At the HSE03 level, a (010)-oriented surface of La6P5S (#12) (12.6 Å slab) shows a work function of 2.94 eV.

At the r2SCAN meta-GGA level, molybdenum substituting for titanium in orthorhombic CaO3Ti (#62) (25% Mo substitution) shows a cell length a of 5.479 Å, a lattice parameter b of 7.666 Å, a cell parameter along the c axis of 5.384 Å, an avg. dopant–NN distance (6 neighbors) of 1.969 Å and a ΔV/V (per-atom volumes) of 1.477 %.

According to DFT (PBEsol), a neutral tin vacancy (4-fold site) in AgLaPdSn2 (#129) (30-atom supercell, elemental reference states) has an E_f of 2.12 eV.

According to PET-MAD-S 1.6 (machine-learned potential), neutral antisite silicon on the zinc sublattice (next to 8 Sc and 6 Zn) in Sc4SiZn3 (#166) (32-atom supercell, elemental reference states) has an E_f of -0.57 eV.

According to HSE06 hybrid DFT, a (110)-oriented surface of Al4MnPd3 (#123) (10.5 Å slab) has a calculated band gap of 0.00 eV.

According to r2SCAN meta-GGA, a (100)-oriented surface of BiTeU (#129) (6.5 Å slab) has an electronic density of states near the Fermi level (within about 0.2 eV) of 0.769 states/eV per atom, a spin polarisation in the vicinity of the Fermi level of 54.99 % and a largest single-site spin moment (m_max) of 2.622 μ_B.

At the r2SCAN+D3(BJ) level, manganese substituting for gallium in hexagonal GaTe (#194) (site fraction 1/16) (remark: doubtful: the moment doesn't fit the electron count, so bands are partly filled on this k-mesh) shows a total spin magnetic moment of the cell of 4.129 μ_B and a largest single-site spin moment (m_max) of 4.188 μ_B.

At the HSE06 hybrid DFT level, a (010)-oriented surface of AlCdCuTe3 (#8) (6.5 Å slab) shows a calculated band gap of 1.60 eV.

At the DFT (PBEsol) level, neutral interstitial argon in NbO5Se (#1) (28-atom supercell, elemental reference states) shows an E_f of 1.68 eV.

At the HSE06 hybrid DFT level, Ag3CaIn (#107) shows a calculated band gap of 0.00 eV.

According to MACE-MPA-0+D3(BJ) (machine-learned potential), Rb2TlP (Amm2) has a bulk modulus B of 22 GPa.

At the r2SCAN meta-GGA level, bismuth substituting for silicon in Ca2GeN4Si (#82) (site fraction 1/4) shows a cell length a of 5.349 Å, a cell parameter along the c axis of 7.515 Å, an avg. dopant–NN distance (4 neighbors) of 2.215 Å and a ΔV/V (per-atom volumes) of 6.784 %.